Compound  Space group  System  Functional  Result
ScTiRh2  No. 123  -  DFT-PBEsol  electronic DOS in a window of about ±0.2 eV centered on the Fermi energy 0.723 states/eV per atom; Fermi velocity averaged over the Fermi surface 3.420 10⁵ m/s
Sr2ZrTaO6  No. 225  -1.5% axial strain along [110] at fixed cross-section  DFT-PBEsol  electronic DOS in a window of about ±0.2 eV centered on the Fermi energy 0.187 states/eV per atom; ΔE vs. the undeformed cell 2.756 meV atom⁻¹; σ (uniaxial, tension positive) -4.421 GPa
RhPtNiGa  No. 216  ε_biax = +1.5% in the (110) plane  DFT-PBEsol  electronic DOS in a window of about ±0.2 eV centered on the Fermi energy 1.154 states/eV per atom; Fermi velocity averaged over the Fermi surface 1.887 10⁵ m/s; spin polarization near EF -64.70 %; largest local spin magnetic moment μ_spin 0.580 Bohr magnetons; E_MAE (easy axis > 0) 0.013 meV atom⁻¹; magnetocrystalline anisotropy energy density (positive for an easy axis) 0.162 MJ/m³
Co3Ni5  No. 123  same cell size and shape as Co3Cu5  DFT-HSE06  electronic DOS in a window of about ±0.2 eV centered on the Fermi energy 0.431 states/eV per atom; spin polarization near EF -53.30 %; largest local spin magnetic moment μ_spin 2.170 Bohr magnetons
Hg2PbBi5  Cm  -  DFT (LDA)  electronic DOS in a window of about ±0.2 eV centered on the Fermi energy 0.454 states/eV per atom
Ni4Co2AuIn3  No. 6  ε_biax = -0.75% in the (001) plane  DFT-PBEsol  electronic DOS in a window of about ±0.2 eV centered on the Fermi energy 1.062 states/eV per atom; spin polarization near EF -54.71 %; largest local spin magnetic moment μ_spin 1.833 Bohr magnetons; ΔE vs. the undeformed cell 0.647 meV atom⁻¹; average in-plane stress (tensile positive) -0.969 GPa
Ba2BiI  P4/mmm  -  TM  electronic DOS in a window of about ±0.2 eV centered on the Fermi energy 0.205 states/eV per atom; Fermi velocity averaged over the Fermi surface 3.211 10⁵ m/s
W2Zr3N5  P-6m2  on the lattice of W2Mo3N5  TM  electronic DOS in a window of about ±0.2 eV centered on the Fermi energy 0.219 states/eV per atom
ZrCuGe  No. 129  -  DFT (LDA)  electronic DOS in a window of about ±0.2 eV centered on the Fermi energy 0.405 states/eV per atom
osmium diboride (OsB2)  No. 59  same cell size and shape as FeB2  DFT-r2SCAN  electronic DOS in a window of about ±0.2 eV centered on the Fermi energy 0.239 states/eV per atom
TaSnS3Se  No. 6  -  DFT (LDA)  electronic DOS in a window of about ±0.2 eV centered on the Fermi energy 0.399 states/eV per atom
Sr6IrO  No. 162  uniaxial [0001] strain of +0.8%  LDA+SOC  electronic DOS in a window of about ±0.2 eV centered on the Fermi energy 0.660 states/eV per atom; ΔE vs. the undeformed cell 0.467 meV atom⁻¹; σ (uniaxial, tension positive) 0.503 GPa
In2Se  C2/m  at 4 GPa  DFT-PBEsol  electronic DOS in a window of about ±0.2 eV centered on the Fermi energy 0.178 states/eV per atom; enthalpy difference with respect to the Pnnm structure -76.31 meV atom⁻¹
Au4Ga3Bi3  No. 156  ε_biax = +0.5% in the (0001) plane  DFT (LDA)  electronic DOS in a window of about ±0.2 eV centered on the Fermi energy 0.409 states/eV per atom
L10 AuCu  P4/mmm  -  DFT (LDA)  electronic DOS in a window of about ±0.2 eV centered on the Fermi energy 0.307 states/eV per atom; Fermi velocity averaged over the Fermi surface 11.00 10⁵ m/s
Ag4Al3  No. 107  ε_biax = +2.4% in the (001) plane  WC  electronic DOS in a window of about ±0.2 eV centered on the Fermi energy 0.418 states/eV per atom
NbW8  No. 139  -  OFR2  electronic DOS in a window of about ±0.2 eV centered on the Fermi energy 0.411 states/eV per atom
Sc2ZrO  No. 194  -  DFT (LDA)  electronic DOS in a window of about ±0.2 eV centered on the Fermi energy 0.717 states/eV per atom
Ti7Mn2  No. 12  ε_biax = -1.6% in the (001) plane  DFT-r2SCAN  electronic DOS in a window of about ±0.2 eV centered on the Fermi energy 0.909 states/eV per atom; ΔE vs. the undeformed cell 7.052 meV atom⁻¹; average in-plane stress (tensile positive) -4.490 GPa
Zr3CrSe6  R-3  -  DFT-PBEsol  electronic DOS in a window of about ±0.2 eV centered on the Fermi energy 0.472 states/eV per atom; spin polarization near EF 11.77 %; largest local spin magnetic moment μ_spin 2.681 Bohr magnetons
Ca2Pd2Zn  No. 71  applied [010]–[100] shear of +5.4%  DFT-PBEsol  electronic DOS in a window of about ±0.2 eV centered on the Fermi energy 0.410 states/eV per atom; ΔE vs. the undeformed cell 7.203 meV atom⁻¹; shear stress τ 2.179 GPa
PtNi4Zn  No. 65  FM  r2SCAN-L  electronic DOS in a window of about ±0.2 eV centered on the Fermi energy 1.032 states/eV per atom; spin polarization near EF -61.38 %; largest local spin magnetic moment μ_spin 0.544 Bohr magnetons
MgSnB4  P6/mmm  -  DFT (LDA)  electronic DOS in a window of about ±0.2 eV centered on the Fermi energy 0.293 states/eV per atom
A15 triniobium aluminide  No. 223  at a pressure of 3 GPa  DFT-r2SCAN  electronic DOS in a window of about ±0.2 eV centered on the Fermi energy 1.457 states/eV per atom
Ca2HfZr3Ir4  No. 21  -  TPSS  electronic DOS in a window of about ±0.2 eV centered on the Fermi energy 0.703 states/eV per atom
MnFeSe2  No. 115  uniaxial [001] strain of -1.5%  rev-vdW-DF2  electronic DOS in a window of about ±0.2 eV centered on the Fermi energy 0.885 states/eV per atom; Fermi velocity averaged over the Fermi surface 2.327 10⁵ m/s; spin polarization near EF 4.90 %; largest local spin magnetic moment μ_spin 1.587 Bohr magnetons; ΔE vs. the undeformed cell 0.563 meV atom⁻¹; σ (uniaxial, tension positive) -0.635 GPa
B2 ruthenium aluminide  -  ε_biax = +0.8% in the (110) plane  TASK  electronic DOS in a window of about ±0.2 eV centered on the Fermi energy 0.717 states/eV per atom; Fermi velocity averaged over the Fermi surface 6.157 10⁵ m/s
RuIrCo  No. 156  at a pressure of 12 GPa  DFT-PBEsol  electronic DOS in a window of about ±0.2 eV centered on the Fermi energy 1.046 states/eV per atom; spin polarization near EF 3.25 %; largest local spin magnetic moment μ_spin 1.386 Bohr magnetons; element-resolved orbital moment for the most magnetic element 0.074 Bohr magnetons
cubic perovskite BaNbO3  No. 221  at a pressure of 2 GPa  DFT-r2SCAN  electronic DOS in a window of about ±0.2 eV centered on the Fermi energy 0.249 states/eV per atom; arithmetic mean of the Voigt and Reuss shear moduli 103.6 GPa; VRH Young's modulus 263.8 GPa; c11 365.6 GPa; c12 108.1 GPa; c44 89.49 GPa
MoP  P-6m2  -1% biaxial strain in the (11-20) plane  PBEsol+SOC  electronic DOS in a window of about ±0.2 eV centered on the Fermi energy 0.390 states/eV per atom; Fermi velocity averaged over the Fermi surface 6.211 10⁵ m/s; ΔE vs. the undeformed cell 4.322 meV atom⁻¹; average in-plane stress (tensile positive) -4.924 GPa
NbCo3  No. 139  -  WC  electronic DOS in a window of about ±0.2 eV centered on the Fermi energy 1.122 states/eV per atom; Fermi velocity averaged over the Fermi surface 2.423 10⁵ m/s; spin polarization near EF -23.89 %; largest local spin magnetic moment μ_spin 0.880 Bohr magnetons
Ca5Au4Mg  No. 123  uniaxial [001] strain of +1.2%  r2SCAN+D3(BJ)  electronic DOS in a window of about ±0.2 eV centered on the Fermi energy 0.661 states/eV per atom